DFT results

bare Ni(111) surface, ordered monolayer of the thiol C10H5F17S (R-SH → RS* + ½ H2, R = 1H,1H,2H,2H-perfluorodecyl), molecular coverage 2.4 nm⁻², 1 per periodic cell by optB88-vdW on rev-vdW-DF2 geometries (remark: not checked against measurements) => grafting energy per molecule from the vapour onto the ungrafted surface (favourable when negative) -2.78 eV